## MgIn2As2 (P63/mmc)
DFT (r2SCAN) results
reflectance (450 nm): 50 %
reflectance (550 nm): 45 %
reflectance (633 nm): 43 %
reflectance (650 nm): 42 %

## Co$_5$RuGa$_6$ (Cmmm, no. 65)
DFT (r2SCAN) results
electrons per atom (filled shells, Ga 4p): 2.3
band centre from the Fermi level (filled shells, Ga 4p): -4.62 eV

## Ba$_5$Nb$_2$O$_9$(O$_2$) (C2/c, no. 15)
DFT (r2SCAN) results
gap slope with pressure: 3.5 meV/GPa
theoretical gap slope with log volume: -0.28 eV
theoretical least direct gap slope with log volume: -0.28 eV
hydrostatic bulk modulus: 80.3 GPa

## C$_{12}$H$_{11}$CdCl$_2$N$_5$O$_3$ (P-1, no. 2)
r2SCAN+rVV10 results
elastic constant (C24): -1.1 GPa
elastic constant (C25): -2.7 GPa
elastic constant (C26): 3.8 GPa
elastic constant (C34): -6.4 GPa
elastic constant (C35): -13.8 GPa
elastic constant (C36): 4.8 GPa

## Ta$_2$S$_3$ (P2$_1$/m, no. 11)
DFT (r2SCAN) results
resistivity times mean free path along worst axis: 76.8 ×10⁻¹⁶ Ω m²

## C$_{13}$H$_{10}$N$_4$S (C2/c, no. 15)
r2SCAN+rVV10 results
elastic constant (C46): 2.5 GPa

## La$_3$MnGaSe$_7$ (P6$_3$, no. 173)
r2SCAN+rVV10 results
mean Bader charge (La): 1.86 e
mean Bader charge (Mn): 1.11 e
mean Bader charge (Ga): 1.08 e
mean Bader charge (Se): -1.11 e

## ScSnO2F (P4mm)
r2SCAN + SOC results
valence spin splitting: 0.00 meV
valence spin splitting coefficient α: 0.09 eV Å
conduction spin splitting: 5 meV
conduction spin splitting coefficient α: 0.21 eV Å